{"compound": "dissociation of adsorbed SiH3Cl into adsorbed SiH2Cl and H on the Si-terminated C54-TiSi2(111) surface precovered with 10.3 CH3/nm²", "system": "simulation cell of 1.36 nm² in the surface plane", "method": "harmonic transition-state theory on rev-vdW-DF2", "remark": "this method missed its lab check on clean surfaces' barriers; the layer has a lower arrangement that the search missed; the surface itself rearranges; counts from the reactant's rearranged layer; the top may be too high, as its layer is in a higher form than the reactant's; may include a further rebuilding of the surface; the barrier may be too low, as DFT didn't follow the whole path", "log10 of the reaction probability per collision from the gas (300 °C, if the layer doesn't block it)": -18.6}